Calculated properties

1. gaseous Nb(NtBu)H, name: (tert-butylimido)hydridoniobium: PBE0-D3(BJ)//ωB97X-D3(BJ) (remark: not checked against measurements) vertical ionization energy 6.66 eV, ionization energy (adiabatic) 6.57 eV, vertical electron affinity (VEA) 0.59 eV
2. gaseous P(NH2)2, name: diamidophosphorus: B2GP-PLYP-D3(BJ)//ωB97X-D3(BJ) (remark: not checked against measurements) vertical ionization energy 6.76 eV, ionization energy (adiabatic) 6.00 eV, EA_adiab 0.24 eV, VDE of the anion 0.66 eV
3. gaseous Mo(PMe3)2, name: bis(trimethylphosphine)molybdenum: r2SCAN-D4//ωB97X-D3(BJ) (remark: not checked against measurements) vertical ionization energy 3.77 eV, ionization energy (adiabatic) 3.70 eV
4. gaseous Ru(EtCp)Me(CO), name: carbonyl(ethylcyclopentadienyl)(methyl)ruthenium: r2SCAN-D4//ωB97X-D3(BJ) (remark: not checked against measurements) vertical ionization energy 7.41 eV, ionization energy (adiabatic) 7.02 eV, vertical electron affinity (VEA) 0.90 eV, EA_adiab 1.37 eV, VDE of the anion 1.68 eV
5. gaseous ClF3, name: chlorine trifluoride: PBE0-D3(BJ)//ωB97X-D3(BJ) (remark: not checked against measurements) vertical ionization energy 12.62 eV, ionization energy (adiabatic) 12.24 eV, vertical electron affinity (VEA) 1.18 eV, EA_adiab 3.56 eV, VDE of the anion 5.37 eV
6. gaseous MoO2I, name: iododioxomolybdenum: B2GP-PLYP-D3(BJ)//ωB97X-D3(BJ) (remark: not checked against measurements) vertical ionization energy 8.80 eV, ionization energy (adiabatic) 8.66 eV, EA_adiab 2.45 eV
7. gaseous CF3CH=CHCF3, name: (E)-1,1,1,4,4,4-hexafluoro-2-butene: B2GP-PLYP-D3(BJ)//ωB97X-D3(BJ) vertical ionization energy 12.02 eV, ionization energy (adiabatic) 11.54 eV, EA_adiab 0.45 eV
8. gaseous SnEt2, name: diethyltin: CCSD(T)//ωB97X-D3(BJ) (remark: not checked against measurements) vertical ionization energy 7.82 eV, ionization energy (adiabatic) 7.48 eV, vertical electron affinity (VEA) 0.75 eV, EA_adiab 0.86 eV, VDE of the anion 0.89 eV
9. gaseous Si(OMe)2(OiPr), name: isopropoxodimethoxosilicon: PBE0-D3(BJ)//ωB97X-D3(BJ) (remark: not checked against measurements) vertical ionization energy 7.53 eV, ionization energy (adiabatic) 5.99 eV, vertical electron affinity (VEA) 0.43 eV, EA_adiab 1.33 eV, VDE of the anion 2.19 eV
10. gaseous LuH2, name: lutetium dihydride: PBE0-D3(BJ)//ωB97X-D3(BJ) (remark: not checked against measurements) vertical ionization energy 6.57 eV, ionization energy (adiabatic) 6.48 eV, vertical electron affinity (VEA) 0.78 eV, EA_adiab 0.85 eV, VDE of the anion 0.92 eV
11. gaseous [CuCl]2, name: copper monochloride dimer: PBE0-D3(BJ)//ωB97X-D3(BJ) vertical ionization energy 8.99 eV
12. gaseous WF2Cl3, name: trichlorodifluorotungsten: PBE0-D3(BJ)//ωB97X-D3(BJ) (remark: not checked against measurements) vertical ionization energy 9.10 eV, ionization energy (adiabatic) 8.61 eV, vertical electron affinity (VEA) 2.61 eV, EA_adiab 2.96 eV, VDE of the anion 3.39 eV
13. gaseous AlCl3(PH3), name: trichloro(phosphine)aluminium: ωB97M-V//ωB97X-D3(BJ) (remark: not checked against measurements) vertical ionization energy 11.03 eV, EA_adiab 0.66 eV, VDE of the anion 1.95 eV
14. gaseous CrO2(OH), name: hydroxodioxochromium: CCSD(T)//ωB97X-D3(BJ) (remark: not checked against measurements; a large triples correction; spin-contaminated) vertical ionization energy 10.05 eV, ionization energy (adiabatic) 9.84 eV
15. gaseous Zn(iPr), name: isopropylzinc: PBE0-D3(BJ)//ωB97X-D3(BJ) (remark: not checked against measurements) vertical ionization energy 6.86 eV, ionization energy (adiabatic) 6.75 eV, vertical electron affinity (VEA) 0.63 eV, EA_adiab 0.72 eV, VDE of the anion 0.76 eV
16. gaseous MoCp2Br, name: bromobis(cyclopentadienyl)molybdenum: ωB97M-V//ωB97X-D3(BJ) (remark: not checked against measurements; spin-contaminated) vertical ionization energy 6.41 eV
17. gaseous AlHMeCl, name: chlorohydrido(methyl)aluminium: PBE0-D3(BJ)//ωB97X-D3(BJ) vertical ionization energy 10.32 eV, ionization energy (adiabatic) 9.72 eV
18. gaseous TiF2(NH3), name: amminedifluorotitanium: r2SCAN-D4//ωB97X-D3(BJ) (remark: not checked against measurements) vertical ionization energy 6.69 eV, ionization energy (adiabatic) 6.39 eV, vertical electron affinity (VEA) 0.28 eV, EA_adiab 0.35 eV, VDE of the anion 0.36 eV
19. gaseous Si(SiH3)Cl2, name: dichloro(silyl)silicon: r2SCAN-D4//ωB97X-D3(BJ) (remark: not checked against measurements) vertical ionization energy 8.29 eV, vertical electron affinity (VEA) 1.47 eV, EA_adiab 2.28 eV, VDE of the anion 2.87 eV
20. gaseous MoSF4, name: tetrafluorosulfidomolybdenum: B2GP-PLYP-D3(BJ)//ωB97X-D3(BJ) (remark: not checked against measurements) vertical ionization energy 12.16 eV, vertical electron affinity (VEA) 2.44 eV, EA_adiab 2.99 eV, VDE of the anion 3.25 eV
21. gaseous BBr3(py), name: tribromo(pyridine)boron: ωB97M-V//ωB97X-D3(BJ) (remark: not checked against measurements) vertical ionization energy 9.18 eV, ionization energy (adiabatic) 8.69 eV, vertical electron affinity (VEA) 1.07 eV, EA_adiab 1.52 eV, VDE of the anion 1.75 eV
22. gaseous GeOBr2, name: dibromooxogermanium: PBE0-D3(BJ)//ωB97X-D3(BJ) vertical ionization energy 10.35 eV
23. gaseous MnMe(CO)4, name: tetracarbonyl(methyl)manganese: r2SCAN-D4//ωB97X-D3(BJ) (remark: not checked against measurements) vertical ionization energy 8.69 eV, vertical electron affinity (VEA) 1.91 eV, EA_adiab 2.33 eV, VDE of the anion 2.59 eV
24. gaseous HfI4, name: hafnium tetraiodide: r2SCAN-D4//ωB97X-D3(BJ) (remark: not checked against measurements) vertical ionization energy 8.94 eV, ionization energy (adiabatic) 9.18 eV, EA_adiab 1.57 eV
25. gaseous ZrCl(NH2)3, name: triamidochlorozirconium: ωB97M-V//ωB97X-D3(BJ) (remark: not checked against measurements) vertical ionization energy 9.64 eV, ionization energy (adiabatic) 8.68 eV
26. gaseous MnH(CO), name: carbonylhydridomanganese: r2SCAN-D4//ωB97X-D3(BJ) (remark: not checked against measurements) vertical ionization energy 7.63 eV, ionization energy (adiabatic) 7.15 eV, vertical electron affinity (VEA) 0.74 eV, EA_adiab 0.65 eV, VDE of the anion 0.65 eV
27. gaseous InMe(OMe)2, name: dimethoxo(methyl)indium: ωB97M-V//ωB97X-D3(BJ) (remark: not checked against measurements) vertical ionization energy 9.39 eV, ionization energy (adiabatic) 8.48 eV, EA_adiab 0.95 eV, VDE of the anion 1.91 eV
28. gaseous SnMe3I, name: iodotrimethyltin: B2GP-PLYP-D3(BJ)//ωB97X-D3(BJ) (remark: not checked against measurements) vertical ionization energy 8.90 eV, ionization energy (adiabatic) 8.58 eV, EA_adiab 0.47 eV
29. gaseous Ta(vinyl)Cl4, name: tetrachloro(vinyl)tantalum: B2GP-PLYP-D3(BJ)//ωB97X-D3(BJ) (remark: not checked against measurements) vertical ionization energy 10.40 eV, AIE (cation rearranges) 8.92 eV, vertical electron affinity (VEA) 1.88 eV, EA_adiab 2.16 eV, VDE of the anion 2.39 eV
30. gaseous OsBr, name: osmium monobromide: PBE0-D3(BJ)//ωB97X-D3(BJ) (remark: not checked against measurements; includes a large, rough spin-orbit shift) vertical ionization energy 8.32 eV, ionization energy (adiabatic) 8.32 eV, vertical electron affinity (VEA) 1.61 eV, EA_adiab 1.80 eV
31. gaseous ZnCpCl, name: chloro(cyclopentadienyl)zinc: PBE0-D3(BJ)//ωB97X-D3(BJ) (remark: not checked against measurements) vertical ionization energy 9.00 eV, AIE (cation rearranges) 8.43 eV, adiabatic electron affinity (anion optimises to a rearranged structure) 0.69 eV, vertical detachment energy (VDE) of the structurally rearranged anion 2.33 eV
32. gaseous TiCl(NH2)2, name: diamidochlorotitanium: r2SCAN-D4//ωB97X-D3(BJ) (remark: not checked against measurements) vertical ionization energy 7.14 eV, ionization energy (adiabatic) 7.00 eV, vertical electron affinity (VEA) 0.10 eV